First-principles data

AlWO4 in C2/m was studied in HSE06, where its calculated bandgap equals 2.3 eV. Li4Fe2Cr3V3O16 in Cm was studied in r2SCAN+U, where its Λ50 (r2SCAN+U phonon BTE, 300 K) equals 18.6 nm and its four-phonon scattering fraction for heat-carrying modes at 300 K from the Boltzmann transport equation with r2SCAN+U equals 12.1 %. Within r2SCAN, V6CoGa in P4/mmm is found to have a modulus of rigidity (G) of 69 GPa and a modulus of elasticity of 173 GPa. Within HSE06+D3, NiPtS2Br2 in P-3m1 (temperature: 300) is found to have a four-phonon scattering rate normalized to the total rate for heat-carrying phonons at 300 K (BTE at the HSE06 level) of 7.6 % and a κ-weighted median phonon MFP (HSE06, BTE, 300 K) of 113.9 nm. zinc-blende CdS in F-43m (temperature: 300, mass of: S, mass: 79.0) was studied in Boltzmann equation in r2SCAN+rVV10, with S's mass set to 79, where its relative coherence contribution to the lattice thermal conductivity at 300 K (BTE, r2SCAN, one element's mass changed) equals 0.95 %, its Γ_4ph/Γ_total of heat-carrying phonons at 300 K (r2SCAN, BTE, mass of one element changed) equals 32.1 %, its mean free path Λ50 at which the normalized cumulative κ_lat reaches 0.5 (r²SCAN BTE, one element's mass modified, T = 300 K) equals 135.0 nm, its r2SCAN phonon thermal conductivity in the a direction at 300 K from Boltzmann transport theory with one element's mass artificially altered equals 9.33 W/(m·K), its b-axis lattice thermal conductivity at 300 K (BTE, r2SCAN) with the atomic mass of one element changed equals 9.33 W/(m·K) and its lattice thermal conductivity along the c axis at 300 K (BTE, r2SCAN, one element's mass modified) equals 9.33 W/(m·K). Al2SnO5 in P2/m was studied in r2SCAN, where its magnetic moment equals 0.0 μ_B/atom. MnPtO4 in P2/m was studied in r2SCAN, where its V/N equals 10 Å3/atom. MgSn4Se5 in I4/m was studied in r2SCAN+rVV10, where its magnetic moment equals 0.0 μ_B/atom.